wurtzite GaN (P63mc), B on Ga's site, charge 0, C3v symmetry | RPBE at r²SCAN's lattice | ⟨d(B–N)⟩ over 4 N neighbors of the defect B: 1.655 Å